compound	symmetry	functional	net moment [μB/atom]
V2(CN2)N2	Cmc2_1	r²SCAN	0.29
TaMoCo4ZnGa	P4/mmm	r²SCAN	0.50